Ga2SiPo (space group I-42d) (start: r²SCAN, carriers: holes) was studied in G0W0@r²SCAN, with spin-orbit coupling where it matters, at 300 K, where its hole DOS effective mass (G0W0) equals 0.25 mₑ.
Ga4SbAs3 (space group P-43m) was studied in G0W0@r²SCAN, with spin-orbit coupling where it matters, at 300 K, where its hole DOS effective mass (G0W0) equals 0.52 mₑ.
Within G0W0@r²SCAN, with spin-orbit coupling where it matters, at 300 K, BaIn2P2 (space group R-3m) is found to have a hole DOS effective mass (G0W0) of 0.24 mₑ.
Within G0W0@r²SCAN, with spin-orbit coupling where it matters, at 300 K, SrIn2AsP (space group Pnma) is found to have a hole DOS effective mass (G0W0) of 0.27 mₑ.
8H-SiC (space group P63mc) was studied in G0W0@r²SCAN, with spin-orbit coupling where it matters, at 300 K, where its hole DOS effective mass (G0W0) equals 1.79 mₑ.
Hf7TiO16 (space group P1) was studied in G0W0@r²SCAN, with spin-orbit coupling where it matters, at 300 K, where its hole DOS effective mass (G0W0) equals 3.05 mₑ.
Within G0W0@r²SCAN, with spin-orbit coupling where it matters, at 300 K, Y2Zr2O7 (space group Fd-3m) (start: r²SCAN, carriers: holes) is found to have a hole DOS effective mass (G0W0) of 6.87 mₑ.
Ga2SnTe (space group I-42d) (start: r²SCAN, carriers: holes) was studied in G0W0@r²SCAN, with spin-orbit coupling where it matters, at 300 K, where its hole DOS effective mass (G0W0) equals 0.50 mₑ.
SnTa2O6 (space group Pbcn) (start: r²SCAN, carriers: holes) was studied in G0W0@r²SCAN, with spin-orbit coupling where it matters, at 300 K, where its hole DOS effective mass (G0W0) equals 5.17 mₑ.
chalcopyrite CdSiAs2 (start: r²SCAN, carriers: holes) was studied in G0W0@r²SCAN, with spin-orbit coupling where it matters, at 300 K, where its hole DOS effective mass (G0W0) equals 0.29 mₑ.